First-principles data

| Crystal | Space group | Theory | Result | lab value |
|---|---|---|---|---|
| tetragonal LuPb2 | I4/mmm | r²SCAN+rVV10 | volumetric mass density 11.93 g cm⁻³; energy above the convex hull of competing phases 167 meV/atom; cohesive energy per atom 3.80 eV per atom; total density of states (TDOS) at EF 0.86 per eV per atom | - |
| orthorhombic PbZrS3 | Pnma | r²SCAN+rVV10 | volumetric mass density 5.50 g cm⁻³; energy above the convex hull of competing phases -19 meV/atom; cohesive energy per atom 5.03 eV per atom | - |
| tetragonal MgRu2P2 | I4/mmm | r²SCAN | volumetric mass density 6.48 g cm⁻³; energy above the convex hull of competing phases -54 meV/atom; cohesive energy per atom 4.94 eV per atom; total density of states (TDOS) at EF 0.38 per eV per atom | - |
| epsilon-TiH2 | - | r²SCAN | volumetric mass density 3.89 g cm⁻³; energy above the convex hull of competing phases -64 meV/atom; cohesive energy per atom 3.66 eV per atom; total density of states (TDOS) at EF 0.29 per eV per atom | density = 3.9 g/cm³ (tetragonal); TiH2 (phase not stated): cohesive energy = 3.59 eV per atom |